Computed values

Q: What does HSE06 give for USCl3 (Imma)?
A: The computed direct band gap is 2.13 eV.

Task: estimate the HSE06 result for LiSr3NbO6 (R-3c).
Answer: computed direct band gap 4.89 eV and computed band gap including spin-orbit coupling 4.88 eV